Ca2CeHfP4 in P2/m by r2SCAN => average Bader volume per Ca atom 13.7 Å³, average Bader volume per Ce atom 19.0 Å³, average Bader volume per Hf atom 14.0 Å³, average Bader volume per P atom 30.5 Å³
Y2PO in Pmmn by r2SCAN => average Bader volume per Y atom 15.6 Å³, average Bader volume per P atom 33.5 Å³, average Bader volume per O atom 15.4 Å³
Gd2HfO5 in C2/c by r2SCAN => average Bader volume per Gd atom 15.3 Å³, average Bader volume per Hf atom 10.0 Å³, average Bader volume per O atom 15.1 Å³
Sr2AgCuSe2F2 in P-4m2 by r2SCAN => average Bader volume per Ag atom 19.0 Å³, average Bader volume per Sr atom 17.2 Å³, average Bader volume per Cu atom 14.7 Å³, average Bader volume per Se atom 28.8 Å³, average Bader volume per F atom 14.0 Å³